{"formula": "aluminum nitride", "case": "silicon atom occupying a nitrogen lattice site (SiN), charge +2, spin 3/2, about C3v symmetry, nucleus: N with 4 Al at 1.86 to 1.91 Å, 2.94 Å from the atom with the most spin, mean of 3 alike", "xc": "PBEsol on HSE06 geometries", "¹⁴N isotropic hyperfine coupling constant [MHz]": 4.96, "¹⁴N anisotropic hyperfine constant b (A∥ = a + 2b) [MHz]": 1.81, "¹⁴N nuclear quadrupole coupling constant [MHz]": -0.29, "integrated spin magnetization in the atom's Voronoi volume [electrons]": 0.108}
{"formula": "SiGe (space group F-43m) doped with 8.7×10²⁰ cm⁻³ P occupying 3.7% of the Ge sublattice", "case": "ordered alloy, periodic array of neutral dopants, at the undoped r2SCAN lattice, no spin-orbit coupling", "xc": "LAK on r²SCAN geometries", "remark": "the same calculation in HSE06 missed its lab check", "computed ΔEg (undoped host, same electron density, jellium background) [eV]": -0.004, "optical effective mass of the undoped host with the same number of electrons added in a jellium background [m₀]": 0.385, "bare plasma frequency ωp of the dopant-free host with equally many electrons in jellium [eV]": 1.76}
{"formula": "phosphorus at the (11-22)[1-100] symmetric tilt grain boundary in hcp ruthenium", "case": "substituting for Ru 2.3 Å from the boundary plane, one solute atom per 0.95 nm²", "xc": "r2SCAN meta-GGA", "remark": "this method missed its lab check", "segregation energy from substitutional solution in bulk ruthenium (negative when the solute is bound) [eV]": -0.06}
{"formula": "cubic silicon carbide", "sg": "F-43m, no. 216", "case": "in shear on (111) along [11-2], other stresses relaxed", "xc": "DFT (PBEsol)", "true shear stress at a shear strain of 21% [GPa]": 20.6, "true shear stress at a shear strain of 24.5% [GPa]": 22.4, "true shear stress at a shear strain of 28% [GPa]": 23.7, "true shear stress at a shear strain of 31.5% [GPa]": 24.8, "true shear stress at a shear strain of 35% [GPa]": 25.7, "true shear stress at a shear strain of 38.5% [GPa]": 26.3}
{"formula": "formation of Ir(CO)2* and CH3C(O)CHC(CH2)O* from Ir(CH3C(O)CHC(CH2)O)(CO)2* on IrAl(110) terminated by both Al and Ir atoms", "xc": "harmonic transition-state theory on rev-vdW-DF2", "remark": "this method missed its lab check on barriers", "200 °C forward rate constant, log10(k/s⁻¹)": 3.4, "300 °C forward rate constant, log10(k/s⁻¹)": 5.3, "400 °C forward rate constant, log10(k/s⁻¹)": 6.6, "300 °C reverse rate constant per site at unit coverages, log10(k/s⁻¹)": 1.1}
{"formula": "phosphorus at the [1-10] tilt Σ11 (113) symmetric coincidence-site-lattice grain boundary in FCC Cu", "case": "one solute atom per 0.85 nm²", "xc": "RPBE", "remark": "the same calculation in r2SCAN missed its lab check", "minimum segregation energy over all sites, relative to a substitutional site in bulk Cu (negative if bound) [eV]": -0.20}
{"formula": "pristine Pt(111)", "case": "one impact of a neutral 14.3 eV Xe atom, incident at 45° from the normal, on a line that passes 1.61 Å from Pt at the top and 0.84 Å from Pt at the top, slab at 0 K, depths below the host's highest atom, negative above it", "xc": "r²SCAN molecular dynamics", "remark": "one trajectory, not a mean", "r(projectile–nearest atom) at t = 77.3 fs [Å]": 2.07, "r(projectile–nearest atom) at t = 91.3 fs [Å]": 2.26, "r(projectile–nearest atom) at t = 144.9 fs [Å]": 2.64, "r(projectile–nearest atom) at t = 196.9 fs [Å]": 3.38, "r(projectile–nearest atom) at t = 231.3 fs [Å]": 4.08, "r(projectile–nearest atom) at t = 283 fs [Å]": 4.80}
{"formula": "gaseous TiF2", "case": "name: titanium difluoride", "xc": "ωB97X-D3(BJ)", "zero-point vibrational energy [eV]": 0.091}
{"formula": "α-cristobalite SiO2(101) with 2.4 OSiMe3 and 2.4 OH per nm²", "case": "O atom (bonded to C and Al) of intact adsorbed AlMe2(OiPr), coverage 0.61 per nm²", "xc": "HSE06 ΔSCF on r²SCAN+rVV10 geometries", "remark": "not checked against measurements; one of several forms of this termination", "BE(O 1s) − BE(O 1s of O bonded to C and Al in AlMe2(OiPr) gas) [eV]": -1.72}
{"formula": "B33 HfPt", "case": "r2SCAN structure, axes a < c < b", "xc": "LAK", "remark": "the lattice has imaginary phonons at 295 K in one or more functionals", "mean Fermi velocity vF [×10⁵ m/s]": 5.72}
{"formula": "gas-phase abstraction Ru(cymene)(tmm) + H → Ru(cyclo[C(C(CH3)2)CHCHC(CH3)CHCH])(tmm) + H2", "case": "cymene: p-cymene, tmm: trimethylenemethane", "xc": "transition-state theory with Eckart tunneling on ωB97M-V//ωB97X-D3(BJ)", "remark": "not checked against measurements", "log10 of the high-pressure-limit rate constant (cm³ molecule⁻¹ s⁻¹) at 100 °C": -13.2, "log10 of the high-pressure-limit rate constant (cm³ molecule⁻¹ s⁻¹) at 200 °C": -12.7, "log10 of the high-pressure-limit rate constant (cm³ molecule⁻¹ s⁻¹) at 300 °C": -12.3, "log10 of the high-pressure-limit rate constant (cm³ molecule⁻¹ s⁻¹) at 400 °C": -12.0}
{"formula": "hydroxylated monoclinic HfO2(-111), with 2.3 terminal OH and 2.3 bridging OH per nm²", "case": "Hf atom (in C12H27HfO3; bonded to 3 O, and to 2 O of the surface) of the adsorbed product of the step O-H* + Hf(OtBu)4 → O-Hf(OtBu)3* + tBuOH, coverage 0.76 per nm²", "xc": "HSE06 ΔSCF on r²SCAN+rVV10 geometries", "remark": "not checked against measurements; the product may have lower forms; less sure for a transition metal in a compound", "core-level Hf 4f7/2 binding-energy shift (relative to Hf bonded to 4 O in gaseous Hf(OtBu)4) [eV]": 0.29}
{"formula": "Ni-terminated δ-Ni2Si(100) with Pt substituted for one Si atom 3.5 Å below the surface", "case": "axes b < a < c", "xc": "RPBE on rescaled rev-vdW-DF2 geometries", "remark": "the same calculation in rev-vdW-DF2 missed its lab check on pure metals; the clean slab may be magnetic", "energy to replace one silicon atom with platinum using the elemental solids as reservoirs [eV]": 1.95}
{"formula": "4-layer stack of InSe in AbbA CaaC AbbA BccB stacking", "case": "sites lettered from the bottom, anions in capitals", "xc": "r²SCAN+rVV10", "remark": "not checked against measurements", "interlayer adhesion energy per interface [meV Å⁻²]": 14.88, "electrostatic potential difference (vacuum above minus vacuum below) [mV]": -0.7, "2D polarization Pz (+z upward, normal to the layers) [pC/m]": -0.006}
{"formula": "tetragonal LuAu4", "sg": "I4/m, no. 87", "case": "r2SCAN structure", "xc": "r2SCAN meta-GGA", "mean Fermi velocity vF [×10⁵ m/s]": 9.16}
{"formula": "amorphous gallium-zinc oxide (1:2 Ga:Zn)", "case": "Ga atom (bonded to 5 O; 3.50 Å from the defect) at interstitial H (charge -1; as H on metal; nearest metals Ga at 1.6 Å, Zn at 1.8 Å, Zn at 2.8 Å, Ga at 2.9 Å and Ga at 2.9 Å)", "xc": "LAK on r²SCAN geometries", "remark": "such values missed their lab check; a learned potential made the glass; usually not the lowest form at this charge; the sign means little, as η is near 1", "⁷¹Ga quadrupole coupling C_Q (eQV_zz/h) [MHz]": -20.6}
{"formula": "amorphous In-Ga-Zn oxide (In:Ga:Zn = 1:1:2)", "case": "Zn atom (bonded to 4 O; 3.13 Å from the defect) at an O vacancy (charge +2; the missing O was bonded to 1 In, 1 Ga and 2 Zn; nearest metals Zn at 1.7 Å, In at 2.3 Å, Ga at 2.5 Å, Zn at 3.1 Å and Zn at 3.3 Å)", "xc": "HSE06 on r²SCAN geometries", "remark": "such values missed their lab check; a learned potential made the glass; includes a lasting rearrangement of the glass", "⁶⁷Zn quadrupolar coupling constant C_Q [MHz]": -10.7}
{"formula": "tetragonal zirconium silicate", "sg": "I41/amd, no. 141", "case": "arsenic atom occupying an oxygen lattice site (AsO), with the pure elements as reservoirs", "xc": "rev-vdW-DF2 with HSE06 band edges", "remark": "not checked against measurements", "defect formation energy E^f for a mid-gap Fermi level [eV]": 9.44, "lowest-formation-energy charge state at midgap [e]": 1}
{"formula": "bcc Mo(110)/bcc Mo(110) contact with an hcp Ru(0001) interlayer (2 atomic planes)", "case": "listed from the bottom up, matched at 14:15:14 surface cells, strained by up to 1.8%, each crystal's close-packed rows turned from the last one's by 11° then 11°", "xc": "PBEsol + Landauer transport", "remark": "the same calculation in r2SCAN missed its lab check on sharp joins of pure metals; an idealized interface; a layer is distorted or partly rebuilt", "area-normalized resistance [fΩ m²]": 1.08, "mean electron reflection probability [%]": 56.8, "Landauer–Büttiker conductance per unit area [×10¹⁵ S/m²]": 0.5235}
{"formula": "gas-phase dissociative electron attachment e⁻ + HfCpF3 → HfCpF2⁻ + F", "xc": "B2GP-PLYP-D3(BJ)//ωB97X-D3(BJ)", "remark": "not checked against measurements", "thermochemical reaction threshold ΔE(0 K) [eV]": 6.19}
{"formula": "P21/c ZrO2 with 3.12% of the cations replaced by Sn", "case": "stress-free, one quasi-random Zr31SnO64 cell", "xc": "DFT (PBEsol)", "remark": "not checked against measurements", "pseudocubic short-axis length [Å]": 5.127, "pseudocubic lattice parameter bpc, with apc ≤ bpc ≤ cpc [Å]": 5.207, "long-axis lattice parameter of the pseudocubic cell [Å]": 5.299}
{"formula": "cubic PdAl", "sg": "P213, no. 198", "case": "off-center substitutional N at the Pd site", "xc": "r2SCAN meta-GGA", "remark": "a host atom left its site as it relaxed", "point-defect relaxation volume from a 216-site supercell calculation [Å^3]": 0.0, "separation between the defect atom and its nearest Al neighbour [Å]": 1.88, "N defect-atom offset from the site center, Δr [Å]": 1.14, "Bader charge on the N point-defect atom [e]": -2.35}
{"formula": "gaseous RuMe(CO)⁺", "case": "cation of: carbonyl(methyl)ruthenium", "xc": "ωB97M-V//ωB97X-D3(BJ)", "spin degeneracy of the electronic ground state": 3}
{"formula": "indium phosphide", "case": "interstitial nickel atom (Ni_i)", "xc": "DD-RSH-CAM", "remark": "a lower state may be missing; less sure for a partly filled d or f shell; this method missed its lab check", "(2+/+) CTL above the VBM [eV]": 0.70, "(2+/+) CTL below the CBM [eV]": 0.75}
{"formula": "sapphire (alumina)", "case": "germanium–hydrogen complex (Ge_Al–H_i), charge +1, spin 1/2, about C1 symmetry, nucleus: O with 3 Al at 1.85 to 1.99 Å and 1 Ge at 1.93 Å, 1.93 Å from the atom with the most spin", "xc": "PBEsol on HSE06 geometries", "remark": "this charge is never the stable one; the sign means little, as η is near 1", "quadrupolar coupling constant χ of oxygen-17 [MHz]": -2.64}
{"formula": "silicon", "case": "boron–chromium complex (B_Si–Cr_i), charge +1, spin 2, about Cs symmetry, nucleus: Si with 4 Si at 2.36 to 2.42 Å and 1 Cr at 2.82 Å, 2.82 Å from the atom with the most spin, mean of 2 alike", "xc": "DD-PBE0 on HSE06 geometries", "remark": "the isotropic part lacks core polarization", "isotropic hyperfine constant a(²⁹Si) [MHz]": -2.48, "²⁹Si anisotropic hyperfine parameter b (with A∥ = a + 2b) [MHz]": -1.73}
{"formula": "β-MgAgSb", "sg": "P4/nmm", "case": "r2SCAN structure", "xc": "DFT (PBEsol)", "a-axis ρ₀λ figure of merit in the constant-mean-free-path approximation [×10⁻¹⁶ Ω m²]": 44.8, "product of bulk resistivity and electron mean free path for current along c, with constant mean free path [×10⁻¹⁶ Ω m²]": 55.8, "product of bulk resistivity and electron mean free path ρ0λ (constant λ, conductivity averaged over directions) [×10⁻¹⁶ Ω m²]": 47.9}
{"formula": "orthorhombic Ni5Al3", "sg": "Cmmm, no. 65", "case": "antisite aluminum on the nickel sublattice (AlNi), site of multiplicity 4 and symmetry 2mm, with the a axis shorter than b", "xc": "r2SCAN meta-GGA", "point-defect relaxation volume from a 128-site supercell calculation [Å^3]": 6.1}
{"formula": "W(110), with half a layer of O in threefold hollows (2×1)", "case": "etch step *W + *OH + HCl(g) → *W-Cl + H2O(g) (HCl turning OH into H2O; once the site has reacted with 1 HCl), 1.13 nm² cell", "xc": "r²SCAN+rVV10", "Bader charge of the reacting O at the TS [e]": -1.21, "Bader charge of the reacting Cl at the TS [e]": -0.41, "Bader charge of the reacting H at the TS [e]": 0.41}
{"formula": "gas-phase dissociation HfCl2(OtBu) → HfCl2 + OtBu", "xc": "B2GP-PLYP-D3(BJ)//ωB97X-D3(BJ)", "remark": "not checked against measurements; spin-contaminated", "ΔE_diss(0 K) [eV]": 5.56}
{"formula": "the aqueous equilibrium [Zn(C3H2O4)(H2O)4] + C3H2O4²⁻ ⇌ [Zn(C3H2O4)2(H2O)]²⁻ + 3 H2O", "case": "ligand, in any protonation state: malonate", "xc": "ωB97M-V/SMD//B3LYP-D4 with 12 explicit outer waters plus a DLPNO-CCSD(T) correction found without them", "remark": "the same calculation in ωB97M-V/SMD missed its lab check; the method's mean absolute error on like measurements is 2.3 log units", "log K for binding at 25 °C": 2.9}
{"formula": "hexagonal Al5W", "sg": "P6322, no. 182", "case": "antisite tungsten on the aluminum sublattice (WAl), the 6g Al site", "xc": "r²SCAN + defect scattering theory", "remark": "not checked against measurements; only the initial slope, as a whole at.% may add far less", "orientationally averaged specific residual resistivity (dilute limit) [μΩ cm per at.%]": 82.7, "residual resistivity increase per at.% of defects along [100], dilute limit [μΩ cm per at.%]": 75.5, "Δρ0,c per at.% in the dilute limit [μΩ cm per at.%]": 97.1}